Compound  Space group  System  Method  Result  measured
Rh3PdGa2  P2/m  -  PBEsol+DMFT  largest local d moment surviving at long times in the paramagnet 0.103 Bohr magnetons; largest instantaneous d-shell moment m<sub>inst</sub> 1.219 Bohr magnetons; effective mass enhancement 1.182  -
Nb4N5  I4/m  +0.75% uniaxial strain along [100]  MACE-MPA-0 (machine-learned potential)  energy relative to the unstrained structure 0.487 meV per atom; uniaxial stress (tension positive) 1.858 GPa  -
zinc aluminate spinel  Fd-3m, cubic  -2.25% uniaxial strain along [110], other dimensions held  rigid-ion Morse (force field)  energy relative to the unstrained structure 5.685 meV per atom; uniaxial stress (tension positive) -8.849 GPa  -
cubic cesium potassium antimonide  -  -1% biaxial strain in the (001) plane  r2SCAN meta-GGA  computed electronic band gap 1.6 eV  CsK2Sb (cubic, AlCu2Mn type, Fm-3m): band gap = 1.0 eV (p-type)